DFT results

compound & symmetry & system & functional & strain normal to the (001) plane [%] \\
\hline
CuO$_4$Sn$_3$ & P4mm & biaxial ε$_∥$ = +2%, (001) plane & r2SCAN+rVV10 & -2.119 \\
Sr2TiTaO6 & P4/mmm & +0.75% biaxial strain in the (001) plane & DFT-PBEsol & -0.385 \\